Simulation summary

At the HSE12s level, LuNi4Ge (F-43m) shows a calculated band gap of 0.0 eV.
At the r²SCAN50 level, ScIn5N6 (P-4m2) shows a calculated band gap of 3.6 eV.
According to EV93, GaBP2 (P-4m2) has a calculated band gap of 0.7 eV.
According to TM, KZn2AlS4 (I-42m) has a calculated band gap of 1.9 eV.
According to GW (G0W0 from r²SCAN), SrGeP2 (I-42d) has a calculated band gap of 1.5 eV.
According to HSE06+D3(BJ), TiPt3S3Se5 (Pm) (fixed ZrPt3S3Se5 cell) has a calculated band gap of 0.4 eV.
At the DD-PBE0 level, K2YO6I (Fm-3m) (+3% (001) biaxial strain) shows a calculated band gap of 5.2 eV.
At the HSE06 hybrid DFT level, Ba4SbI5 (C2/m) shows a calculated band gap of 2.1 eV.
As measured, La2S3 (phase not stated) has a band gap of 2.91 eV. According to HISS, La2S3 (Fddd) has a calculated band gap of 3.4 eV.
When unstrained ZnSe0.5Te0.5 (alloy, F-43m) is measured, the band gap is 2.3 eV. At the HSE06 hybrid DFT level, ordered ZnSe0.5Te0.5 (P-4m2) (uniaxial ε_[001] = +1.5%, ε⊥ = 0) shows a calculated band gap of 1.9 eV.
At the DFT (PBEsol) level, SrMgAl4 (P6/mmm) (+1% [11-20] uniaxial strain) shows a calculated band gap of 0.0 eV.
At the r2SCAN meta-GGA level, full-Heusler Co2FeAl (-1.2% [001] uniaxial strain) shows a calculated band gap of 0.0 eV.
At the HSE06 hybrid DFT level, NiPt2Ag3Bi6 (R-3) shows a calculated band gap of 0.0 eV.
According to RS-DDH, CaCd2Zn2Te5 (R3m) (uniaxial ε_[0001] = +1.5%, ε⊥ = 0) has a calculated band gap of 1.6 eV.
At the ωB97X level, B4PAs2Sb (Pmm2) (-0.5% (100) biaxial strain) shows a calculated band gap of 5.8 eV.
According to rSCAN, NbTi2Mo (Fm-3m) has a calculated band gap of 0.0 eV.
According to MS1, Sn7S2Se2Te3 (C2/m) has a calculated band gap of 0.0 eV.
At the WC level, HfPd (P4/nmm) shows a calculated band gap of 0.0 eV.
At the HSE06 hybrid DFT level, LaRu2SiAs (I4mm) (pressure: 2 GPa) shows a calculated band gap of 0.0 eV.
At the M06 level, Mg3BN3 (P4/mmm) (uniaxial ε_[110] = +2.4%, ε⊥ = 0) shows a calculated band gap of 2.3 eV.
At the r2SCAN meta-GGA level, MgZnSe2 (P3m1) shows a calculated band gap of 2.2 eV.
According to HSE06 hybrid DFT, LaLuScCd3 (I4/mmm) (fixed LaLuScAg3 cell) has a calculated band gap of 0.0 eV.
According to HSE06 hybrid DFT, YCo2BSi (I4mm) has a calculated band gap of 0.0 eV.
According to DFT (PBEsol), Al4AsSb3 (P-4m2) (-1% uniaxial strain along [100]) has a calculated band gap of 0.8 eV.